Formula & System & Theory & Bader charge of the reacting Ti atom at the transition state [e] & Bader charge of the reacting Ru atom at the transition state [e] & Bader charge of the reacting C atom at the transition state [e] \\
\hline
bare TiN(100) & reaction RuCpEt(CO)2 → Ru(C5H5)(CO)2* + Et* (RuCpEt(CO)2 = dicarbonyl(cyclopentadienyl)(ethyl)ruthenium) at a full inhibitor layer of aniline (bound by aniline → C6H6N* + ½ H2; 4.5 per nm²), less one molecule per cell,, 1.78 nm² cell & r²SCAN+rVV10 & 1.89 & 0.80 & -0.31 \\